With r2SCAN, we obtain for an antimony-for-tellurium substitution in wurtzite MgTe in P6_3mc, No. 186 (1 in 18) a net spin magnetization integrated over the cell of 0.998 μB and a maximum spin magnetic moment on a single atom of 0.251 μB.
With r2SCAN, we obtain for Ni2 Si1 (100) in Pnma, No. 62 (5.0 Å film) a work function Φ of 4.85 eV. When Ni2 Si1 (Pnma) is measured, the work function is 4.94 eV.
Calculations on a neutral vacancy on the magnesium sublattice (site 6 of 8) in Mg1 S1 in P3m1, No. 156 (64-atom cell) with optB86b-vdW yield a calculated max. energy gap near E_F of 2.654 eV and a calculated HOMO-LUMO gap of 0.316 eV.
Calculations on a two-dimensional structure of Pt3 S1 Se5 with PBE (remark: doubtful) yield an ionization potential of 5.63 eV.
Calculations on Al1 Ga1 In3 Sb5 in Cm, No. 8 with PBE+D4 yield an enthalpy of formation of -0.07 eV/atom.
With PBEsol, we obtain for Ge5 Si1 Ta3 (001) in C2, No. 5 (20.3 Å film) (remark: doubtful: it includes the strain energy of another functional's geometry) a surface energy of 1.93 J m⁻².
With LDA, we obtain for N substituting for O (2-fold site) in ZnWO4 in P2/c (1 in 16) (remark: doubtful: it includes the strain energy of another functional's geometry) a substitution energy of 4.73 eV.
With PET-MAD-S 1.6 (machine-learned potential), we obtain for an antimony-for-tungsten substitution (site 2 of 2) in Mo1 Nb1 Se8 W2 in P3m1, No. 156 (1 in 8) (remark: doubtful: it includes the strain energy of another functional's geometry) a substitution energy of 3.99 eV.
With r2SCAN+D3(BJ), we obtain for Hf1 Se8 Ta2 Zr1 in P2/m, No. 10 a D(E) averaged from about 0.4 eV below to about 0.4 eV above E_F of 0.381 states/eV per atom.
With MACE-MPA-0 (machine-learned potential), we obtain for Mo2 Nb1 W2 in Fmmm, No. 69 (remark: without LO-TO splitting) a maximum zone-center phonon frequency (no LO-TO splitting) of 218 cm^-1.
With PBE, we obtain for As2 Ni2 Sr1 in I4/mmm, No. 139 a cell volume per atom of 18.4 Å³ per atom.
Calculations on Al1 As1 Ga2 Sb2 (100) in Imm2, No. 44 (8.6 Å film) with HSE06@PBE yield a calculated energy band gap of 1.08 eV.
With PBE, we obtain for YAuPb in F-43m (remark: doubtful: it includes the strain energy of another functional's geometry) an enthalpy of formation of -0.63 eV/atom.
With PBEsol, we obtain for the (001) surface of diamond cubic Si in Fd-3m (4.1 Å film, hydrogen-capped) an ionization potential of 5.58 eV.
Calculations on Al5 Li1 O8 in Pmna, No. 53 with PBEsol yield an average electron effective mass of 0.40 mₑ.
Calculations on 4H-Cu (0001) in P6_3/mmc, No. 194 (14.5 Å film) with PBEsol+D3(BJ) (remark: doubtful: the k-mesh, or the interpolation on it, may be too coarse) yield a work function Φ of 4.97 eV. In the lab, Cu (Fm-3m) shows a work function of 4.4 eV (solid, thermionic emission).